VWCr (space group Cmcm)
functional: r²SCAN
elastic constant (C44): 89.2 GPa
elastic constant (C55): 152 GPa
elastic constant (C66): 92.2 GPa

RbY(TeO3)2 (space group Pnma)
functional: r²SCAN
elastic constant (C44): 28.3 GPa
elastic constant (C55): 22.7 GPa
elastic constant (C66): 28.6 GPa

CuPS4 (space group C2/c)
functional: r²SCAN+rVV10
elastic constant (C46): -3.1 GPa

K3LiIrO4 (space group C2/c)
functional: r²SCAN
elastic constant (C11): 104 GPa
elastic constant (C12): 26.9 GPa
elastic constant (C13): 25.6 GPa
elastic constant (C22): 66.1 GPa
elastic constant (C23): 31.3 GPa
elastic constant (C33): 61.5 GPa

GdRuO4 (space group C2/c)
functional: r²SCAN
elastic constant (C46): -10.1 GPa

orthorhombic YF3 (space group Pnma)
functional: r²SCAN
elastic constant (C44): 61.4 GPa
elastic constant (C55): 68.2 GPa
elastic constant (C66): 62.1 GPa

La3PtNTe (space group P21/m)
functional: r²SCAN+rVV10
elastic constant (C44): 23.0 GPa
elastic constant (C55): 16.8 GPa
elastic constant (C66): 16.7 GPa
elastic constant (C15): -1.1 GPa
elastic constant (C25): -0.6 GPa
elastic constant (C35): -0.2 GPa

InOCl (space group Pmmn)
functional: r²SCAN+rVV10
elastic constant (C11): 137 GPa
elastic constant (C12): 47.5 GPa
elastic constant (C13): 16.1 GPa
elastic constant (C22): 129 GPa
elastic constant (C23): 14.7 GPa
elastic constant (C33): 27.0 GPa

Ca3Au8Al3 (space group C2/m)
functional: r²SCAN
elastic constant (C46): 2.8 GPa

La3Pd4Zn4 (space group Immm)
functional: r²SCAN
elastic constant (C44): 17.2 GPa
elastic constant (C55): 5.1 GPa
elastic constant (C66): 44.0 GPa

Hf3ZrC4 (space group Pm-3m)
functional: r²SCAN
elastic constant (C11): 508 GPa
elastic constant (C12): 109 GPa
elastic constant (C44): 182 GPa

C18H36N8O8S2 (space group P-1)
functional: r²SCAN+rVV10
elastic constant (C24): -32.5 GPa
elastic constant (C25): -17.5 GPa
elastic constant (C26): 11.1 GPa
elastic constant (C34): -18.9 GPa
elastic constant (C35): -15.7 GPa
elastic constant (C36): 13.2 GPa